Computed values

Hf3SnO8 (hafnium tin oxide) (space group Amm2); DFT-LDA; mean atomic volume 10.7 Å3/atom
Al8AsP3Sb4 (space group R3m), +1% uniaxial strain along [11-20]; HSE06@PBE; theoretical bandgap 0.96 eV